DFT results

rev-vdW-DF2 predicts that CH2C(O)CHC(O)O* dissociation to CHC(O)CHC(O)O* + H* at the (100) surface of rhodium (remark: this method missed its lab check) has an intrinsic activation energy of the surface step, from the adsorbed reactant of 0.79 eV.
RPBE//rev-vdW-DF2 gives the elementary step (CH3)2NNH2* → N(CH3)2* + NH2* over Mo(110) in the presence of 2.9 preadsorbed (CH3)3CN species per nm² (1.75 nm² surface supercell) (remark: the reactant is unbound in this method, so this means little) an intrinsic activation energy of the surface step, from the adsorbed reactant of 0.77 eV.
r²SCAN+rVV10//rev-vdW-DF2 predicts that CH3OH* → CH2OH* + H* on Ru(0001) precovered with 5.9 O/nm² (1.02 nm² surface supercell) (remark: the same calculation in rev-vdW-DF2 missed its lab check on clean surfaces' barriers; the barrier may be too high, as the path starts above the reactants' lowest state) has an intrinsic activation energy of the surface step, from the adsorbed reactant of 1.09 eV, a reverse barrier height, E_b,rev, from products at infinite separation on the surface of 0.56 eV and a change in apparent activation energy relative to the clean surface, both measured from the gas phase of 0.16 eV.
r²SCAN+rVV10//rev-vdW-DF2 predicts that CH3OH* decomposition into CH3* and OH* on the Ir(111) surface carrying 1.9 acac groups per nm² (1.61 nm² cell, acac: acetylacetonate) (remark: the same calculation in rev-vdW-DF2 missed its lab check on clean surfaces' barriers; the barrier may be too high, as the path starts above the reactants' lowest state; only an estimate, as no saddle converged) has an intrinsic activation energy of the surface step, from the adsorbed reactant of 2.21 eV, a reverse barrier height, E_b,rev, from products at infinite separation on the surface of 2.33 eV and a transition-state energy referenced to the vapor-phase reactant of 1.19 eV.